Simulation summary

## Ag5Pd3Al (Imm2, #44), +2.4% biaxial strain parallel to (010)
optB88-vdW results
calculated bandgap: 0.00 eV